DFT results

* tetragonal BeBa₃N₂O (P4/mmm, tetragonal): DFT (LDA) lowest ω_opt(Γ) (< 0 if imaginary) -31.30 cm^-1
* orthorhombic Al₃MoTi₂ (Cmmm, orthorhombic): hybrid DFT (HSE06) lowest ω_opt(Γ) (< 0 if imaginary) 183.1 cm^-1
* tetragonal BiCa₄Te₂Br (I4/mmm, tetragonal), 1 GPa: DFT (LDA) lowest ω_opt(Γ) (< 0 if imaginary) 53.01 cm^-1
* rhombohedral AlTi₂C (R3̄m, rhombohedral), -1.5% (112̄0) biaxial strain: PET-OMat-S (machine-learned potential) lowest ω_opt(Γ) (< 0 if imaginary) 186.7 cm^-1
* orthorhombic TlLiCl₂ (Cmcm, orthorhombic), (010) biaxial strain, ε_∥ = +3%, ε_⊥ = 0: DFT-PBEsol lowest ω_opt(Γ) (< 0 if imaginary) -32.78 cm^-1, average high-frequency dielectric constant 3.615, isotropically averaged refractive index n(λ → ∞) 1.901
* rhombohedral MoLa₆O₁₂ (R3̄, rhombohedral): MACE-MPA-0 (machine-learned potential) lowest ω_opt(Γ) (< 0 if imaginary) 80.31 cm^-1
* tetragonal Sn₂ZrY₃ (P4̄m2, tetragonal): PET-OMAD-S (machine-learned potential) lowest ω_opt(Γ) (< 0 if imaginary) 70.02 cm^-1
* tetragonal CuAuCa₂ (P4/mmm, tetragonal): HISS+SOC lowest ω_opt(Γ) (< 0 if imaginary) 30.45 cm^-1
* InSnSb (F-43m): hybrid DFT (HSE06) lowest ω_opt(Γ) (< 0 if imaginary) 67.51 cm^-1
* trigonal In₂Pd₂MgBa (P3̄m1, trigonal): PET-OMAD-S (machine-learned potential) lowest ω_opt(Γ) (< 0 if imaginary) 53.57 cm^-1
* tetragonal AuTi₃ (P4/mmm, tetragonal), constrained to the Ti₃Cu lattice: DFT-PBEsol lowest ω_opt(Γ) (< 0 if imaginary) 117.8 cm^-1
* cubic Pt₇Sc (Fm3̄m, cubic): DFT-PBEsol lowest ω_opt(Γ) (< 0 if imaginary) 84.88 cm^-1, total EPC strength λ 0.339, electron mean free path at 300 K 6.453 nm
* tetragonal Ga₃ZnY (I4mm, tetragonal): PET-OMAD-S (machine-learned potential) lowest ω_opt(Γ) (< 0 if imaginary) 32.71 cm^-1
* cubic Al₂MnV (F4̄3m, cubic): HISS lowest ω_opt(Γ) (< 0 if imaginary) 136.6 cm^-1
* Sn3Ge3Si2 (R3m): DFT (r2SCAN) lowest ω_opt(Γ) (< 0 if imaginary) 35.64 cm^-1
* trigonal CGe₂Si₅ (P3m1, trigonal), [112̄0]–[11̄00] shear strain: +0.75%: DFT (r2SCAN) lowest ω_opt(Γ) (< 0 if imaginary) 77.62 cm^-1
* hexagonal Nb₅TaN₆ (P6̄2m, hexagonal): PET-OMat-S (machine-learned potential) lowest ω_opt(Γ) (< 0 if imaginary) 167.1 cm^-1
* rhombohedral ordered GaSb₀.₇₅As₀.₂₅ (R3m, rhombohedral): DFT-PBEsol lowest ω_opt(Γ) (< 0 if imaginary) 37.19 cm^-1, lattice thermal conductivity at 300 K, averaged over x, y and z 17.49 W/m-K, phonon thermal conductivity κ_ph in the plane normal to c at 300 K 18.25 W/m-K, directionally averaged lattice thermal conductivity at 300 K without isotope scattering 17.82 W/m-K [experiment: GaSb0.75As0.25 (alloy, F-43m): thermal conductivity = 0.058 W/(cm K) (ceramic, 300 K, total, hot pressed)]
* SrAgZn2Al (Imm2): MACE-MPA-0 (machine-learned potential) lowest ω_opt(Γ) (< 0 if imaginary) 69.26 cm^-1
* orthorhombic MoZr₃Si₂ (Fmm2, orthorhombic): DFT-PBEsol lowest ω_opt(Γ) (< 0 if imaginary) 130.6 cm^-1, total EPC strength λ 0.414, electron mean free path at 300 K 4.175 nm
* BaPdNiGa (R3m): DFT-PBEsol lowest ω_opt(Γ) (< 0 if imaginary) 52.36 cm^-1, phonon-limited basal-plane resistivity at 300 K 20.29 μΩ·cm, c-axis electron-phonon resistivity at 300 K 87.66 μΩ·cm, total EPC strength λ 0.469, electron mean free path at 300 K 6.271 nm
* orthorhombic GaIn₅Sb₆ (C222, orthorhombic): PET-MAD-S 1.6 (machine-learned potential) lowest ω_opt(Γ) (< 0 if imaginary) 44.24 cm^-1, lattice thermal conductivity at 300 K, averaged over x, y and z 10.19 W/m-K, directionally averaged lattice thermal conductivity at 300 K without isotope scattering 10.23 W/m-K
* orthorhombic Ga₂La₂O₂Se₃S (Pmc2₁, orthorhombic): DFT (r2SCAN) lowest ω_opt(Γ) (< 0 if imaginary) 56.25 cm^-1
* tetragonal Al₅PtCu₄ (P4/mmm, tetragonal): DFT-PBEsol lowest ω_opt(Γ) (< 0 if imaginary) 64.55 cm^-1